Computed values

Formula; Symmetry; System; Functional; Remark; Result
dried amorphous SiO2, with strained, exposed Si and 1.4 free OH per nm²; -; "C atom (bonded to 3 H and O; one of 4 alike) of intact adsorbed Hf(OMe)4, coverage 0.69 per nm²"; r2SCAN ΔSCF on r2SCAN+rVV10 geometries; "not checked against measurements; one small patch, and a learned potential made the glass; the surface is metastable, as it has a lower form; at best metastable, as a reacted form is lower"; "core-level C 1s binding-energy shift (relative to C bonded to 3 H and O in gaseous Hf(OMe)4) 0.80 eV; initial-state part of the C 1s shift (relative to C bonded to 3 H and O in gaseous Hf(OMe)4) 1.38 eV; final-state (screening) part of the C 1s shift (relative to C bonded to 3 H and O in gaseous Hf(OMe)4) -0.58 eV"
melt-quenched amorphous InGaZnO4 (quench rate 270 K/ps); -; Ga atom (bonded to 4 O at 1.83 to 1.88 Å), quenched sample no. 7, free of defects; LAK on r2SCAN geometries; "such values missed their lab check; a learned potential made the glass"; quadrupole coupling C_Q of ⁷¹Ga 14.4 MHz
Y-substituted SrTiO3 perovskite (2 Y replacing Sr, 1 Sr vacancy, 4-f.u. cell); -; most stable configuration found, stress-free, Pm symmetry, pseudocubic setting (a ≤ b ≤ c); PBEsol on r2SCAN+rVV10 geometries; not checked against measurements; "mean Born effective charge of Y along a 3.98 e; mean Born effective charge of Y along b 3.97 e; mean Born effective charge of Y along c 3.65 e; mean Born effective charge of Sr along a 2.31 e; mean Born effective charge of Sr along b 2.59 e; mean Born effective charge of Sr along c 2.60 e"
(100) 180° domain wall in tetragonal BaTiO3; -; biaxially strained by -2.5% in the plane perpendicular to the polarization; r2SCAN+rVV10; -; "mean bond length of Ti (inside a domain) 1.920 Å; mean bond length of Ba (inside a domain) 2.827 Å; mean bond length of Ti (at the wall) 2.003 Å; mean bond length of Ba (at the wall) 2.827 Å; mean bond length of Ba (at the moving wall's transition state) 2.825 Å; mean bond length of Ti (at the moving wall's transition state) 1.993 Å"
reaction Ti(NH2)CpCl3* → Ti(NH2)CpCl2* + Cl* on N/Ti-terminated TiN(100); -; -; harmonic transition-state theory on RPBE//rev-vdW-DF2; -; "log10 of the forward rate constant in s⁻¹ (200 °C) 6.7; log10 of the forward rate constant in s⁻¹ (300 °C) 7.8; log10 of the forward rate constant in s⁻¹ (400 °C) 8.7; log10 of the backward rate constant in s⁻¹ (300 °C, per site at unit coverages) 10.3"
Mo native oxide, modeled as a-MoO3 with 4.1 OH/nm²; -; "reaction Hacac → acac* + H* (by O-H scission; Hacac = acetylacetone (enol)), surface cell area 1.46 nm², p = 10 Pa"; transition-state theory on ωB97M-V//r2SCAN+rVV10; "r2SCAN+rVV10 missed its lab check on sticking probabilities; a structure isn't fully relaxed; one patch of a glass that a learned potential made; with estimated vibrations"; log10 of the rate constant of the reaction from the adsorbed state in s⁻¹ (250 °C) 8.8
elemental silver (Ag); Fm-3m, no. 225; freestanding nanowire (growth direction [111], diameter 0.56 nm), 10 atoms/cell; PBEsol on rescaled r2SCAN geometries; "this method missed its lab check on elements' work functions; partly reconstructed from the ideal cut; may not be converged in k-points"; work function 4.29 eV
reaction cyclo[CH(SiH2)CHCHCHCH]* → cyclo[CH(SiH)CHCHCHCH]* + H* on Si-terminated Mo3Si(110); -; -; rev-vdW-DF2; this method missed its lab check; activation barrier from the adsorbed reactant 0.40 eV
the reaction CH3CHCH* → CH3CCH* + H* on Ru(10-11); -; -; harmonic transition-state theory on rev-vdW-DF2; this method missed its lab check on barriers; "log10 of the forward rate constant in s⁻¹ (200 °C) 12.1; log10 of the forward rate constant in s⁻¹ (300 °C) 12.3; log10 of the forward rate constant in s⁻¹ (400 °C) 12.4; log10 of the backward rate constant in s⁻¹ (300 °C, per site at unit coverages) 5.6"
zinc-blende gallium(III) arsenide; F-43m, no. 216; C_i, charge 0, spin 1, about Cs symmetry, nucleus: Ga with 1 C at 1.97 Å and 3 As at 2.43 to 2.54 Å, 1.97 Å from the atom with the most spin, the higher in isotropic coupling's size of 2 such; DD-PBE0 on HSE06 geometries; the isotropic part lacks core polarization; "isotropic ⁶⁹Ga hyperfine coupling a 93.7 MHz; axial ⁶⁹Ga hyperfine coupling b (A∥ = a + 2b) 4.36 MHz"
isolated Ti adatom on an unsupported hBN monolayer; -; -; r2SCAN+rVV10 + SOC; "the electrons may not be bound; the conduction band edge is a weakly bound state; such values missed their lab check"; transition level below conduction band (0/-1) -0.15 eV
diamond cubic elemental silicon; Fd-3m, no. 227; Fe diffusing interstitially, path: the lowest for long-range travel, charge 0; DFT-PBEsol; the same calculation in r2SCAN missed its lab check; "lowest principal value of the saddle's elastic dipole less the ground state's orientation average (positive if it expands the crystal) 2.2 eV; middle principal value of the saddle's elastic dipole less the ground state's orientation average (positive if it expands the crystal) 2.6 eV; highest principal value of the saddle's elastic dipole less the ground state's orientation average (positive if it expands the crystal) 5.8 eV"
the reaction CH3N(CH2)CH3* → N(CH3)2* + CH2* on Al-terminated γ-TiAl(110); -; -; optB88-vdW//rev-vdW-DF2; not checked against measurements; reaction energy (each species adsorbed separately) -0.74 eV
hexagonal gallium(III) nitride; -; N_i, charge +2, spin 1/2, about C1 symmetry, nucleus: Ga with 4 N at 1.89 to 2.05 Å, 2.77 Å from the atom with the most spin; r2SCAN on HSE06 geometries; -; "quadrupole coupling eQVzz/h of ⁶⁹Ga 65.6 MHz; net spin on the atom (in its Voronoi cell) 0.035 electrons"
beta-moly disilicide; P6_222, no. 180; P_Si; DD-RSH-CAM; "a further charge may be stable; this method missed its lab check"; "highest stable charge 1 e; lowest stable charge 0.00 e"
single Ne atom on freestanding 1L h-BN with one V_N defect; -; through-sheet diffusion saddle point, relaxed defect differs above and below, one side chosen as upper; r2SCAN+rVV10; -; "deformation energy of the sheet 2.52 eV; net spin moment 1 μB"
association equilibrium [WO2F4]²⁻ + HF ⇄ [WOF5(OH)]²⁻ in aqueous medium; -; -; LC-ωPBE-D3(BJ)/SMD//B3LYP-D4 with no outer waters; not checked against measurements, and ωB97M-V/SMD's mean absolute error on binding constants is 8.1 log units; log10 of the equilibrium constant at 25 °C -7.3
H/Si(001)-(2×1); -; reaction SiCl2(g) + H* → SiHCl2* (insertion in a surface bond) at a surface Ge atom next to Ge, 2.36 nm² surface cell; HSE06-D3(BJ)//r2SCAN+rVV10; not checked against measurements; "adsorption energy before reaction (negative if bound) -0.77 eV; reaction energy (from the separated reactants to the product) -2.31 eV"
process CdH2(g) + e⁻ → CdH(g) + H⁺(g) + 2e⁻; -; -; r2SCAN-D4//ωB97X-D3(BJ); not checked against measurements; thermochemical threshold energy at 0 K 16.56 eV
amorphous Al2O3 with 7.2 OH groups/nm²; -; "surface O atom (bonded to 3 Al; accepting an H bond from O; 2.9 Å below the adsorbate-free surface's top heavy atom) beside intact adsorbed WOCl4, surface concentration Γ = 0.90 nm⁻²"; HSE06 ΔSCF on r2SCAN+rVV10 geometries; "its lab check passed, but had no case like this; one small patch, and a learned potential made the glass; the surface is metastable, as it has a lower form; a bond of the surface opens"; "core-level O 1s binding energy (from the vacuum level of the adsorbate-free surface, calibrated to one measured line) 535.82 eV; core-level O 1s binding-energy shift (relative to the substrate's own line) -0.17 eV"
gas-phase reaction Ga(NEtMe)3 → Ga(NHMe)(NEtMe)2 + C2H4; -; -; r2SCAN-D4//PBE0-D3(BJ); not checked against measurements; reaction enthalpy at 298 K 83.0 kJ/mol
the gas-phase dissociative electron attachment e⁻ + AsO2F → AsO2 + F⁻; -; -; CCSD(T)//ωB97X-D3(BJ); not checked against measurements; thermochemical threshold energy at 0 K 0.61 eV
antipolar Pbca phase of Hf0.5Zr0.5O2 with Zn substituted on 3.12% of the cation sites and 1.56% of the O sites vacant for charge compensation; -; no applied stress, one SQS realization with cell contents Zr16Hf15ZnO63; DFT (r2SCAN); not checked against measurements; energy relative to the polar Pca21 phase -8.4 meV per formula unit
surface reaction Ru(OH)* + H* → Ru* + H2O* on the Al-terminated RuAl(100) surface; -; -; rev-vdW-DF2; a lower path, on which other bonds change too, may exist; "Ru-O distance in the transition state (breaking bond) 3.30 Å; O-H distance in the transition state (forming bond) 1.28 Å; magnitude of the transition state's imaginary frequency (rigid slab) 1280 cm-1; net Bader charge on the adsorbate in the transition state -2.54 e; zero-point correction to the forward barrier -0.03 eV"